Computed values

| formula | case | method | remark | result |
|---|---|---|---|---|
| otherwise Cl-terminated Ge(001)-(2×1) | reaction C2H2(g) → C2H2* (addition to dangling bonds; one C atom bonds to each site) at the two atoms of one dimer (bare Ge and bare Ge), 2.56 nm² surface cell | HSE06-D3(BJ)//r2SCAN+rVV10 with a ωB97M-V cluster correction | not checked against measurements | adsorption energy before reaction (negative if bound) -0.89 eV; reaction energy (from the separated reactants to the product) -2.13 eV |
| a free-standing (001) film of 6 cation layers cut from monoclinic (P21/c) Hf0.5Zr0.5O2 | Hf and Zr in alternate planes, 2×1 cell, bare, doped with 1 Ce for Hf per 53 Å² cell, dopants in the outermost cation layer at the face with the lower vacuum level before doping | one-shot HSE06 on r2SCAN+rVV10 orbitals and geometries | the same calculation in r2SCAN+rVV10 missed its lab check | segregation energy from the film's middle (negative if favorable) -1.000 eV per Ce |